compound & system & method & AMSET input longitudinal modulus [GPa] \\
\hline
chalcopyrite silver indium telluride & temperature: 900, bands: hse06, carriers: holes, doping: 19 & strained cells' stresses (r2SCAN+rVV10) & 63 \\